PBEsol predicts that CuAuSn in I4/mmm has a net spin moment of 0.00 μB per atom. HSE06+D3 gives PON9 in P2_1/c a net spin moment of 0.00 μB per atom. HSE06 predicts that FeSbO4 in I4_1md has a net spin moment of 0.00 μB per atom. r2SCAN predicts that MnGaAl in P4/nmm has a net spin moment of 0.00 μB per atom. r2SCAN predicts that Cu2GaBS4 in I-4 has a net spin moment of 0.00 μB per atom. r2SCAN gives YMn2B6 in Immm a net spin moment of 0.00 μB per atom. r2SCAN+rVV10 predicts that yavapaiite-type BaZr(PO4)2 has a net spin moment of 0.00 μB per atom. r2SCAN+U predicts that Ni2O(SO4) in C2/m has a net spin moment of 0.00 μB per atom. r2SCAN+U predicts that Al2V2O7 in C2/c (remark: the magnetic order is undecided) has a net spin moment of 0.18 μB per atom. r2SCAN+rVV10 gives NdPtAl3 in I4mm (remark: 4f moments left out) a net spin moment of 0.00 μB per atom. r2SCANh predicts that Al2VO5 in C2/c has a net spin moment of 0.00 μB per atom. r2SCAN gives Nb2MnFe3 in P63/mmc a net spin moment of 0.35 μB per atom. r2SCAN gives ErFeF6 in Fm-3m (remark: 4f moments left out; the magnetic order is undecided) a net spin moment of 0.62 μB per atom. r2SCAN+U gives CaNiSi2O6 in C2/c a net spin moment of 0.00 μB per atom. r2SCAN gives Fe2GaAl in Pmmm a net spin moment of 0.00 μB per atom. r2SCAN predicts that SrRhCd in Pnma has a net spin moment of 0.00 μB per atom. HSE06 gives La3SbO3 in C2/m a net spin moment of 0.00 μB per atom. r2SCAN predicts that LaCeN2 in R-3m (remark: the magnetic order is undecided) has a net spin moment of 0.00 μB per atom. r2SCAN predicts that Ti3Tc2Sn in P4/mmm has a net spin moment of 0.00 μB per atom. r2SCAN predicts that chalcopyrite Ga2SbAs has a net spin moment of 0.00 μB per atom. r2SCAN gives IrIn2 in Fm-3m a net spin moment of 0.00 μB per atom. r2SCAN+rVV10 gives BaS3 in P-42_1m a net spin moment of 0.00 μB per atom. r2SCAN gives Fe2Be in I4/mcm a net spin moment of 1.63 μB per atom. r2SCAN predicts that CeY4S7 in Cm (remark: the magnetic order is undecided) has a net spin moment of 0.09 μB per atom.